Relaxed structures from a DFT study of interstitial H near the interface of SiO2 on the polar faces of Al0.25Ga0.75N

They can include metastable forms and reference structures, such as a clean host or a free molecule. Learned potentials proposed many of the starting structures, and made any amorphous part.

A periodic cell (Al20Ga59H7N75O73Si33, charge -1), relaxed in r2SCAN:
267
Lattice="11.4786 0 0 -0.4415 11.4701 0 0.8757 -0.6175 24.9292" pbc="T T T"
N 2.3 8.827 0.425
N 8.498 7.166 0.471
N 4.635 11.046 0.592
N 9.405 4.142 0.687
N 3.296 5.705 0.732
N 0.159 6.431 0.694
N 5.424 7.915 0.685
N 6.245 4.883 0.753
N 10.764 9.553 0.841
N 7.795 10.308 0.841
N 1.886 0.394 0.861
N 10.38 1.12 0.928
N 7.231 1.89 0.874
N 1.039 3.381 0.851
N 4.136 2.689 0.963
Ga 8.036 5.4 1.245
Ga 1.916 7.026 1.248
Ga 10.297 7.699 1.216
Ga 4.091 9.283 1.202
Ga 6.803 0.068 1.348
Ga 3.752 0.835 1.299
Ga 11.158 4.691 1.33
Ga 7.225 8.499 1.294
Al 1.063 10.047 1.272
Al 0.601 1.641 1.45
Ga 9.02 2.379 1.403
Ga 2.787 3.966 1.434
Al 5.021 6.162 1.378
Al 9.495 10.843 1.431
Ga 5.916 3.159 1.503
N 8.039 5.447 3.241
N 10.277 7.718 3.205
N 4.11 9.221 3.218
N 1.107 9.979 3.196
N 6.781 0.083 3.302
N 3.731 0.851 3.282
N 0.633 1.64 3.317
N 11.174 4.686 3.283
N 5.01 6.215 3.281
N 1.975 7.011 3.251
N 7.163 8.48 3.252
N 9.451 10.791 3.308
N 8.98 2.401 3.35
N 5.915 3.202 3.417
N 2.811 3.994 3.368
Ga 1.955 0.324 3.873
Ga 10.331 1.12 3.927
Ga 4.125 2.649 3.945
Ga 1.032 3.432 3.946
Ga 9.396 4.208 3.921
Al 6.324 4.975 3.92
Al 3.263 5.749 3.906
Ga 0.167 6.48 3.866
Ga 8.52 7.221 3.889
Al 5.428 7.987 3.862
Al 2.386 8.757 3.877
Ga 10.788 9.497 3.857
Ga 7.667 10.269 3.913
Ga 4.577 11.016 3.912
Ga 7.215 1.869 3.967
N 1.941 0.343 5.822
N 6.327 4.978 5.818
N 3.234 5.761 5.811
N 0.188 6.456 5.847
N 8.527 7.25 5.847
N 5.417 8.032 5.779
N 2.408 8.743 5.808
N 10.78 9.516 5.809
N 10.323 1.116 5.864
N 7.194 1.842 5.905
N 4.117 2.653 5.886
N 0.996 3.448 5.879
N 9.444 4.219 5.873
N 7.627 10.313 5.874
N 4.602 11.012 5.884
Al 1.929 6.989 6.42
Ga 9.437 10.784 6.448
Al 6.768 0.092 6.485
Ga 3.702 0.845 6.48
Ga 0.62 1.626 6.475
Ga 8.984 2.401 6.458
Ga 5.899 3.192 6.49
Ga 2.783 3.964 6.457
Al 11.185 4.703 6.453
Ga 8.082 5.469 6.518
Ga 5.012 6.252 6.504
Ga 10.308 7.748 6.46
Ga 7.179 8.511 6.497
Al 4.143 9.261 6.452
Ga 1.06 10.036 6.458
N 11.185 4.679 8.338
N 1.93 6.971 8.321
N 6.763 0.119 8.384
N 3.674 0.897 8.434
N 0.653 1.586 8.419
N 8.977 2.393 8.379
N 5.865 3.238 8.446
N 2.812 3.928 8.394
N 10.281 7.782 8.41
N 4.179 9.243 8.368
N 1.071 10.105 8.425
N 9.445 10.776 8.385
N 8.034 5.454 8.473
N 5.06 6.256 8.502
N 7.136 8.491 8.463
Ga 0.122 6.474 8.949
Ga 2.382 8.767 8.927
Ga 10.311 1.111 8.98
Ga 7.205 1.923 9.033
Al 4.118 2.685 8.952
Ga 1.033 3.402 9.042
Ga 9.418 4.176 9.02
Ga 3.272 5.695 9.039
Ga 7.664 10.293 9.004
Ga 4.56 11.056 9.035
Al 1.962 0.38 9.058
Al 6.318 4.96 9.145
Ga 8.518 7.251 9.108
Ga 10.784 9.55 9.088
Al 5.423 8.021 9.155
N 4.086 2.739 10.788
N 10.299 1.133 10.882
N 9.431 4.117 10.928
N 0.154 6.502 10.872
N 2.362 8.696 10.863
N 7.7 10.306 10.918
N 1.994 0.408 11.003
N 7.246 1.937 10.987
N 0.991 3.324 10.986
N 3.198 5.732 11.023
N 8.536 7.258 11.049
N 4.533 11.045 11.021
N 6.308 4.945 11.109
N 5.342 8.098 11.142
N 10.834 9.596 11.086
Al 1.874 6.966 11.208
Ga 6.798 0.125 11.516
Ga 3.803 1.021 11.548
Ga 11.193 4.685 11.53
Al 0.551 1.554 11.566
Al 9.019 2.385 11.563
Ga 5.806 3.095 11.615
Ga 1.189 10.072 11.603
Ga 9.436 10.848 11.562
Ga 2.747 3.903 11.67
Ga 8.158 5.42 11.666
Ga 7.217 8.557 11.687
Al 3.943 9.359 11.664
Ga 4.967 6.236 11.811
Ga 10.332 7.756 11.751
O 4.99 2.005 13.078
O 2.664 9.825 13.084
O 11.72 0.97 13.182
H 2.795 3.787 13.188
O 6.957 -0.018 13.286
O 9.321 2.154 13.25
O 11.38 5.148 13.266
H 10.534 7.87 13.264
O 8.691 5.25 13.375
O 7.519 8.946 13.449
O 4.946 6.094 13.632
O 9.094 11.057 13.719
Si 10.305 1.105 13.968
Si 7.502 10.441 14.037
Si 10.076 5.247 14.201
O 3.208 7.757 14.577
Si 5.151 2.316 14.699
O 6.35 3.444 14.746
Si 2.984 9.351 14.671
O 4.415 10.066 14.858
Si 4.077 6.421 14.959
O 10.139 4.017 15.237
O 2.952 5.277 15.224
O 10.084 6.575 15.157
O 3.722 2.798 15.286
O 10.614 1.477 15.501
O 5.576 1.034 15.58
O 6.926 10.518 15.552
O 1.127 3.253 15.704
O 7.724 5.659 15.847
O 1.884 9.699 15.779
Si 5.369 10.928 15.848
Si 2.634 3.839 15.917
Si 11.044 2.971 16.042
Si 7.078 4.152 16.034
O 4.984 6.678 16.313
Si 8.932 6.727 16.269
O 8.668 8.336 16.47
O 10.918 9.812 16.597
O 8.079 3.082 16.718
O 5.858 4.358 17.081
Si 0.975 9.595 17.168
Si 9.501 9.471 17.31
O 4.904 10.509 17.323
O 2.769 4.007 17.485
O 10.553 3.057 17.594
Si 5.526 5.845 17.641
O 8.633 10.82 17.596
O 9.417 6.222 17.725
H 0.971 6.106 17.878
Si 8.986 3.008 18.072
O 1.093 8.302 18.064
O 1.421 10.887 18.094
O 6.877 6.349 18.439
O 4.36 5.713 18.719
O 9.856 8.961 18.808
O 8.725 1.636 18.864
Si 3.178 4.601 18.933
Si 8.373 5.84 18.905
Si 4.976 10.838 18.911
Si 8.486 0.047 18.954
O 8.51 4.221 19.052
Si 1.329 6.831 19.128
O 6.942 -0.255 19.189
O 4.547 0.702 19.186
O 3.812 3.297 19.634
Si 1.75 -0.311 19.696
O 2.009 5.315 19.724
O 4.512 9.522 19.738
O 2.561 7.68 19.915
O 2.187 1.218 20.047
Si 3.72 1.774 20.079
O 11.504 6.838 20.191
Si 10.018 9.865 20.152
O 11.272 10.87 20.164
O 8.823 6.553 20.277
O 8.76 10.869 20.257
Si 3.23 8.948 20.582
O 2.222 10.219 20.639
Si 10.173 7.13 20.994
O 10.054 8.731 21.29
O 4.406 1.874 21.538
O 5.82 -0.286 22.093
O 3.592 8.578 22.156
O 10.085 6.454 22.522
Si 5.297 1.128 22.616
O 6.124 8.611 23.16
O 5.339 4.123 23.269
O 11.478 4.26 23.286
O 1.501 7.322 23.269
O 6.495 1.899 23.405
O 10.205 1.893 23.391
O 8.783 4.081 23.384
O 2.748 4.679 23.37
O 7.401 6.232 23.394
O 1.573 0.882 23.511
O 4.692 6.566 23.534
Si 2.683 8.369 23.483
Ga 6.039 10.345 23.529
O 8.221 -0.576 23.574
Ga 1.183 5.566 23.637
Si 8.962 6.733 23.645
O 8.723 8.32 23.561
O 2.03 9.867 23.629
O 10.362 10.33 23.626
Ga 7.027 3.693 23.732
O 4.168 0.632 23.76
Si 10.212 3.442 23.794
Si 6.151 7.209 23.833
Ga 11.304 0.577 23.868
Si 4.203 5.044 23.856
Si 2.743 -0.064 24.026
Si 8.885 9.842 23.993
H 11.587 9.025 24.748
H 8.061 1.248 24.777
H 1.949 2.76 24.755
H 5.1 2.123 24.879

A periodic cell (Al20Ga59H7N75O73Si33, charge +1), relaxed in r2SCAN:
267
Lattice="11.4786 0 0 -0.4415 11.4701 0 0.8757 -0.6175 24.9292" pbc="T T T"
N 2.276 8.819 0.433
N 8.47 7.17 0.495
N 4.601 11.048 0.585
N 9.383 4.146 0.672
N 6.222 4.88 0.739
N 3.274 5.699 0.715
N 0.139 6.432 0.7
N 5.399 7.917 0.68
N 1.013 3.378 0.839
N 10.736 9.552 0.83
N 7.762 10.31 0.827
N 1.851 0.393 0.852
N 10.352 1.121 0.919
N 7.204 1.891 0.858
N 4.113 2.685 0.954
Ga 10.273 7.702 1.23
Ga 4.072 9.284 1.214
Ga 6.772 0.074 1.347
Ga 3.719 0.837 1.303
Ga 11.133 4.683 1.335
Ga 8.011 5.392 1.253
Ga 1.902 7.014 1.265
Ga 7.193 8.505 1.31
Al 1.031 10.048 1.28
Ga 8.991 2.381 1.398
Ga 2.763 3.96 1.427
Al 4.999 6.158 1.373
Al 9.464 10.842 1.427
Al 0.572 1.641 1.452
Ga 5.891 3.157 1.497
N 8.013 5.441 3.236
N 1.953 7.005 3.249
N 10.254 7.714 3.205
N 4.084 9.218 3.214
N 1.08 9.975 3.194
N 6.753 0.083 3.294
N 3.703 0.847 3.277
N 0.606 1.638 3.314
N 8.952 2.4 3.34
N 11.149 4.683 3.278
N 4.986 6.21 3.272
N 7.136 8.478 3.252
N 9.422 10.788 3.299
N 5.889 3.2 3.408
N 2.786 3.991 3.358
Ga 1.928 0.322 3.871
Ga 10.301 1.119 3.918
Ga 4.101 2.648 3.939
Ga 1.01 3.43 3.941
Ga 9.371 4.204 3.919
Al 6.298 4.969 3.918
Al 3.242 5.741 3.905
Ga 0.144 6.474 3.867
Ga 8.492 7.215 3.884
Al 5.402 7.98 3.86
Al 2.361 8.752 3.875
Ga 10.759 9.495 3.854
Ga 7.639 10.268 3.907
Ga 4.551 11.014 3.908
Ga 7.189 1.869 3.962
N 1.915 0.338 5.819
N 6.304 4.971 5.814
N 3.212 5.754 5.809
N 0.167 6.448 5.842
N 8.499 7.241 5.836
N 5.392 8.022 5.772
N 2.382 8.735 5.803
N 10.75 9.51 5.803
N 10.294 1.115 5.852
N 7.17 1.839 5.898
N 4.094 2.649 5.88
N 0.974 3.446 5.872
N 9.421 4.214 5.866
N 7.598 10.307 5.862
N 4.576 11.005 5.876
Ga 8.958 2.4 6.45
Al 11.161 4.696 6.447
Al 1.906 6.979 6.415
Ga 10.279 7.735 6.438
Al 4.12 9.252 6.439
Ga 1.033 10.026 6.437
Ga 9.403 10.784 6.427
Al 6.743 0.087 6.47
Ga 3.681 0.841 6.465
Ga 0.59 1.626 6.454
Ga 5.877 3.186 6.486
Ga 2.761 3.958 6.451
Ga 8.058 5.46 6.511
Ga 4.991 6.244 6.5
Ga 7.154 8.503 6.484
N 11.161 4.671 8.335
N 1.91 6.962 8.323
N 6.737 0.11 8.367
N 3.652 0.889 8.428
N 0.621 1.589 8.399
N 8.955 2.393 8.372
N 5.845 3.229 8.446
N 2.794 3.921 8.392
N 10.248 7.761 8.384
N 4.157 9.229 8.357
N 1.038 10.09 8.413
N 9.405 10.779 8.363
N 8.014 5.441 8.467
N 5.042 6.244 8.5
N 7.114 8.481 8.45
Al 4.1 2.68 8.942
Ga 0.095 6.466 8.932
Ga 2.364 8.758 8.903
Al 1.925 0.379 8.992
Ga 10.284 1.109 8.958
Ga 7.188 1.909 9.018
Ga 1.013 3.401 9.027
Ga 9.396 4.171 9.023
Ga 3.256 5.686 9.032
Ga 10.724 9.53 9.017
Ga 7.628 10.284 8.985
Ga 4.544 11.037 9.008
Al 6.304 4.951 9.139
Ga 8.49 7.236 9.093
Al 5.406 8.008 9.142
N 4.07 2.719 10.792
N 1.944 0.391 10.948
N 10.281 1.128 10.867
N 9.42 4.114 10.944
N 0.131 6.499 10.857
N 2.333 8.705 10.861
N 7.659 10.296 10.904
N 7.243 1.914 10.967
N 0.983 3.323 10.976
N 3.185 5.73 11.028
N 8.514 7.241 11.036
N 10.752 9.569 11.014
N 4.511 11.018 11
N 6.305 4.934 11.113
N 5.332 8.08 11.128
Al 1.851 6.96 11.187
Ga 3.756 0.971 11.41
Ga 1.079 10.052 11.371
Ga 6.765 0.12 11.518
Al 0.528 1.561 11.536
Ga 11.19 4.685 11.519
Ga 9.393 10.843 11.504
Al 9.002 2.374 11.551
Ga 5.814 3.082 11.593
Ga 2.735 3.894 11.666
Ga 8.154 5.416 11.684
Ga 10.298 7.74 11.725
Ga 7.202 8.542 11.67
Al 3.943 9.328 11.68
Ga 4.963 6.228 11.792
O 5.17 2.041 13.069
O 11.728 1.01 13.166
H 2.799 3.78 13.187
H 10.531 7.883 13.235
O 2.919 9.617 13.179
O 6.927 -0.111 13.287
O 9.297 2.154 13.251
O 11.436 5.17 13.258
O 8.746 5.341 13.402
O 7.573 8.902 13.437
O 4.971 6.148 13.63
O 9.112 11.054 13.679
Si 10.305 1.106 13.932
Si 7.543 10.402 14.006
Si 10.141 5.267 14.197
Si 5.301 2.287 14.671
O 6.447 3.456 14.84
Si 3.145 9.265 14.757
O 3.285 7.683 14.942
Si 4.202 6.348 15.025
O 4.499 10.029 15.098
O 3.815 2.674 15.2
O 10.22 4.016 15.221
O 10.19 6.562 15.239
O 3.079 5.192 15.277
O 10.646 1.459 15.479
O 5.744 1.037 15.588
O 7.06 10.496 15.557
O 1.22 3.207 15.67
Si 2.756 3.708 15.832
O 1.913 9.64 15.802
Si 5.532 10.95 15.918
Si 11.126 2.944 15.989
O 7.853 5.559 15.971
Si 7.21 4.044 16.142
Si 9.013 6.669 16.331
O 5.178 6.513 16.352
O 8.678 8.265 16.57
O 10.907 9.709 16.646
O 8.231 2.966 16.786
Si 0.968 9.546 17.09
H 0.492 7.248 17.244
O 6.042 4.228 17.261
O 3.003 3.77 17.415
Si 9.46 9.423 17.402
O 5.149 10.635 17.445
O 10.727 3.062 17.57
Si 5.688 5.743 17.707
O 8.58 10.742 17.726
O 9.581 6.226 17.793
O 1.008 7.853 17.81
Si 9.186 2.957 18.108
O 1.467 10.461 18.304
O 7.01 6.284 18.529
O 4.447 5.655 18.738
Si 3.212 4.606 18.751
O 9.04 1.596 18.948
O 9.978 8.949 18.872
Si 5.486 -0.388 18.985
O 1.897 5.559 18.977
Si 8.52 5.786 18.956
Si 8.532 0.079 19.078
O 4.52 0.913 19.117
O 8.702 4.179 19.077
O 6.968 0.079 19.372
Si 1.432 7.027 19.379
Si 1.735 -0.329 19.809
O 3.456 3.465 19.842
O 4.534 9.762 19.81
O 2.124 1.229 19.906
O 2.584 7.986 19.879
Si 3.622 1.877 20.083
Si 10.031 9.849 20.239
O 11.252 10.896 20.234
O 8.964 6.516 20.32
O 11.619 6.856 20.308
O 8.726 10.768 20.349
Si 3.336 9.181 20.727
O 2.248 10.37 20.848
Si 10.227 7.118 21.125
O 10.161 8.713 21.355
O 4.339 1.883 21.515
O 5.738 -0.289 22.105
O 3.635 8.594 22.2
Si 5.238 1.144 22.614
O 10.127 6.446 22.61
O 6.127 8.62 23.15
O 5.337 4.157 23.231
O 1.551 7.288 23.208
O 11.474 4.255 23.267
O 2.742 4.686 23.326
O 6.452 1.912 23.366
O 10.183 1.902 23.365
O 8.77 4.096 23.365
O 7.39 6.244 23.391
O 8.186 -0.578 23.546
O 1.531 0.847 23.465
O 4.668 6.585 23.529
O 8.728 8.319 23.536
Si 2.697 8.351 23.539
Ga 6.003 10.355 23.542
O 2.034 9.848 23.629
O 10.32 10.341 23.599
O 4.109 0.668 23.75
Ga 7.012 3.7 23.727
Ga 1.179 5.55 23.687
Si 8.941 6.735 23.695
Si 10.196 3.447 23.785
Si 4.192 5.051 23.844
Si 6.135 7.22 23.834
Ga 11.266 0.583 23.873
Si 2.704 -0.07 24.024
Si 8.849 9.846 23.987
H 1.921 2.753 24.743
H 11.555 9.027 24.738
H 8.04 1.246 24.762
H 5.073 2.117 24.871

A periodic cell (Al20Ga59H7N75O73Si33, charge +1), relaxed in r2SCAN:
267
Lattice="11.4786 0 0 -0.4415 11.4701 0 0.8757 -0.6175 24.9292" pbc="T T T"
N 2.286 8.853 0.443
N 8.481 7.189 0.472
N 4.61 11.079 0.574
N 9.393 4.173 0.674
N 6.229 4.908 0.742
N 3.284 5.731 0.715
N 0.151 6.461 0.698
N 5.406 7.947 0.676
N 1.023 3.409 0.843
N 10.739 9.577 0.839
N 7.769 10.345 0.839
N 1.865 0.43 0.862
N 10.362 1.151 0.925
N 7.212 1.92 0.863
N 4.121 2.711 0.948
Ga 8.019 5.42 1.242
Ga 10.278 7.724 1.218
Ga 4.083 9.316 1.204
Ga 6.776 0.101 1.341
Ga 3.732 0.863 1.297
Ga 11.143 4.713 1.33
Ga 1.91 7.044 1.261
Ga 7.206 8.53 1.289
Al 1.038 10.08 1.27
Ga 9.001 2.41 1.397
Ga 2.776 3.988 1.42
Al 5.008 6.188 1.369
Al 9.472 10.872 1.426
Al 0.582 1.672 1.451
Ga 5.897 3.185 1.494
N 8.024 5.457 3.236
N 10.265 7.728 3.203
N 7.151 8.493 3.245
N 4.099 9.236 3.212
N 1.094 9.993 3.191
N 6.764 0.099 3.296
N 3.719 0.866 3.277
N 0.619 1.657 3.317
N 8.963 2.419 3.344
N 11.16 4.699 3.279
N 4.999 6.226 3.275
N 1.964 7.019 3.252
N 9.437 10.807 3.304
N 5.898 3.216 3.41
N 2.801 4.005 3.357
Ga 10.776 9.509 3.842
Ga 1.944 0.339 3.86
Ga 10.315 1.14 3.915
Ga 4.113 2.662 3.942
Ga 1.025 3.449 3.937
Ga 9.382 4.222 3.917
Al 6.312 4.983 3.917
Al 3.255 5.754 3.901
Ga 0.155 6.489 3.863
Ga 8.505 7.229 3.874
Al 5.415 7.996 3.851
Al 2.375 8.767 3.866
Ga 7.652 10.283 3.896
Ga 4.561 11.03 3.903
Ga 7.198 1.885 3.955
N 1.938 0.346 5.812
N 6.322 4.971 5.824
N 3.227 5.753 5.81
N 0.179 6.449 5.847
N 8.514 7.244 5.835
N 5.407 8.026 5.771
N 2.402 8.737 5.796
N 10.774 9.512 5.796
N 10.313 1.129 5.857
N 7.181 1.842 5.896
N 4.11 2.652 5.893
N 0.992 3.453 5.873
N 9.433 4.221 5.873
N 7.618 10.312 5.864
N 4.589 11.01 5.877
Ga 0.62 1.632 6.447
Ga 8.963 2.407 6.443
Al 11.176 4.693 6.45
Al 1.922 6.982 6.406
Ga 10.293 7.739 6.431
Al 4.134 9.256 6.434
Ga 1.062 10.033 6.423
Ga 9.435 10.789 6.405
Al 6.754 0.091 6.457
Ga 3.696 0.842 6.475
Ga 5.893 3.184 6.495
Ga 2.775 3.958 6.459
Ga 8.075 5.467 6.519
Ga 5.003 6.243 6.49
Ga 7.17 8.502 6.467
N 11.175 4.648 8.345
N 1.928 6.952 8.313
N 9.457 10.779 8.349
N 6.753 0.098 8.36
N 3.675 0.875 8.448
N 0.66 1.582 8.395
N 8.949 2.389 8.372
N 2.807 3.906 8.408
N 10.262 7.758 8.386
N 7.128 8.472 8.447
N 4.175 9.225 8.357
N 1.084 10.09 8.391
N 5.869 3.208 8.468
N 8.032 5.447 8.491
N 5.055 6.23 8.496
Ga 10.317 1.134 8.905
Ga 0.113 6.454 8.909
Ga 2.38 8.749 8.905
Ga 7.666 10.282 8.905
Al 1.948 0.362 9.032
Ga 7.199 1.873 9.045
Al 4.116 2.666 8.958
Ga 9.406 4.157 9.031
Ga 3.268 5.676 9.029
Ga 10.802 9.521 8.991
Ga 4.566 11.028 9.017
Ga 1.029 3.38 9.054
Al 6.314 4.937 9.14
Ga 8.506 7.245 9.108
Al 5.412 7.993 9.115
N 10.306 1.161 10.812
N 4.088 2.7 10.809
N 0.138 6.482 10.827
N 2.361 8.668 10.848
N 7.755 10.293 10.823
N 1.97 0.379 10.992
N 7.241 1.815 11.033
N 0.979 3.284 11.026
N 9.409 4.08 10.958
N 3.193 5.705 11.027
N 10.859 9.565 10.983
N 4.55 10.996 11.04
N 6.306 4.902 11.111
N 8.504 7.277 11.099
N 5.332 8.064 11.116
Al 1.859 6.937 11.177
Ga 9.508 10.846 11.277
Ga 3.783 0.959 11.463
Ga 11.186 4.674 11.514
Ga 6.821 -0.016 11.587
Al 0.521 1.496 11.591
Al 9.002 2.325 11.573
Ga 5.827 3.038 11.605
Ga 7.149 8.614 11.597
Al 3.932 9.313 11.65
Ga 1.178 10.038 11.578
Ga 2.743 3.874 11.671
Ga 8.139 5.4 11.673
Ga 10.352 7.757 11.697
Ga 4.964 6.196 11.799
O 6.584 10.128 13.025
O 11.531 0.705 13.123
O 5.178 1.922 13.072
O 2.562 9.818 13.072
H 2.83 3.772 13.191
O 11.377 5.28 13.215
H 10.638 7.982 13.185
O 9.161 1.894 13.25
O 8.676 5.202 13.388
O 4.999 6.149 13.636
Si 10.18 0.915 14.03
O 8.941 10.891 14.118
Si 10.087 5.344 14.169
O 7.882 8.346 14.254
Si 7.573 9.975 14.326
O 3.277 7.832 14.538
Si 5.255 2.382 14.648
Si 2.925 9.398 14.648
O 6.37 3.587 14.658
O 4.232 10.313 14.84
Si 4.11 6.486 14.943
O 9.96 6.762 14.992
O 3.784 2.81 15.165
O 10.262 4.141 15.204
O 2.99 5.328 15.211
Si 8.503 7.302 15.427
O 10.641 1.533 15.45
O 5.753 1.143 15.561
O 6.728 10.419 15.62
O 1.198 3.267 15.681
O 7.571 5.959 15.67
Si 2.714 3.842 15.821
O 1.869 9.599 15.844
Si 7.09 4.381 15.896
Si 5.242 11.03 15.875
Si 11.092 3.02 15.98
O 4.954 6.81 16.329
O 8.159 3.38 16.575
O 8.626 8.438 16.6
O 10.942 9.76 16.633
O 5.896 4.505 16.99
Si 0.966 9.466 17.195
O 4.675 10.693 17.333
O 2.982 3.927 17.39
Si 9.501 9.566 17.353
O 10.584 3.131 17.53
Si 5.567 5.961 17.615
O 8.674 10.941 17.551
O 9.557 6.238 17.706
H 10.261 6.864 17.888
O 1.021 7.983 17.912
Si 9 3.169 17.959
O 1.434 10.581 18.291
O 6.933 6.467 18.372
O 8.664 1.779 18.7
O 4.407 5.766 18.716
Si 3.157 4.727 18.763
Si 8.424 5.953 18.843
O 9.888 9.085 18.85
Si 5.335 -0.384 18.896
Si 8.45 0.201 18.863
O 6.9 -0.111 19.028
O 8.507 4.334 18.984
O 1.842 5.64 19.031
O 4.537 1.003 19.16
Si 1.364 7.16 19.306
Si 1.704 -0.269 19.803
O 3.445 3.54 19.809
O 4.442 9.799 19.786
O 2.118 1.289 19.936
O 2.558 7.951 20.029
Si 3.601 1.96 20.097
O 9.131 -0.447 20.191
O 8.849 6.673 20.225
O 11.513 7.014 20.24
Si 9.938 10.009 20.201
O 11.661 -0.492 20.257
Si 3.271 9.212 20.747
O 2.191 10.412 20.864
Si 10.123 7.256 21.041
O 9.963 8.852 21.314
O 4.312 1.969 21.542
O 5.788 -0.208 22.056
O 3.647 8.722 22.252
O 10.06 6.524 22.512
Si 5.235 1.194 22.597
O 6.134 8.662 23.148
O 5.348 4.217 23.221
O 1.564 7.325 23.216
O 11.454 4.329 23.265
O 2.746 4.707 23.337
O 10.199 1.945 23.365
O 6.434 1.96 23.384
O 8.772 4.138 23.375
O 7.376 6.276 23.381
O 1.543 0.898 23.488
O 4.655 6.635 23.531
Ga 6.005 10.404 23.501
O 8.194 -0.539 23.551
Si 2.696 8.399 23.551
O 8.711 8.352 23.575
O 10.328 10.372 23.621
O 4.127 0.648 23.731
Ga 7.012 3.743 23.722
Ga 1.191 5.591 23.672
Si 8.934 6.763 23.66
O 1.975 9.872 23.681
Si 10.201 3.489 23.784
Si 4.195 5.093 23.839
Si 6.13 7.259 23.826
Ga 11.274 0.618 23.872
Si 2.705 -0.044 24.029
Si 8.852 9.881 23.996
H 1.932 2.779 24.747
H 11.561 9.056 24.747
H 8.047 1.276 24.766
H 5.097 2.14 24.864
